Computed values

crystal & symmetry & functional & remark & energy relative to the Imm2 ordering with 36% unlike pairs [meV atom⁻¹] \\
\hline
ordered WSe₁.₅Te₀.₅ & C2/m & HSEsol & doubtful: it includes the strain energy of another functional's geometry & 0.323 \\